Calculated properties

1. MgBeHg6S8 (F-43m): AM05 (remark: doubtful: it includes the strain energy of another functional's geometry) mixing energy relative to BeHg3S4 and MgHg3S4 in the P-43m structure 16.79 meV/atom